Simulation summary

Nb₂Se (P4/nmm) | r2SCAN+rVV10 | net spin moment 0.00 μB/atom